DFT results

- 3-atom aluminum nucleus on the clean TiN(100) surface, most stable three-dimensional or standing geometry: r2SCAN+rVV10 shortest Al-Al bond length in the cluster 2.60 Å, shortest adsorbate–N(surface) distance 1.91 Å, Σq_Bader over the cluster atoms 0.83 e, net spin magnetization of the cluster by Hirshfeld partitioning 0.0 μB, E<sub>adh</sub>, frozen free-cluster reference (positive = bound) 4.66 eV